Simulation summary

2×1-reconstructed Si(001) with all other surface sites terminated by Cl, reaction Si3H8(g) → Si2H5* + SiH3* (dissociative adsorption) at the two atoms of one dimer (bare Si and bare Si), cell area 2.36 nm² by r²SCAN+rVV10 (remark: not checked against measurements) => energy of adsorption of the unreacted species (exothermic taken as negative) -0.75 eV, E(product) − E(separated reactants) -2.76 eV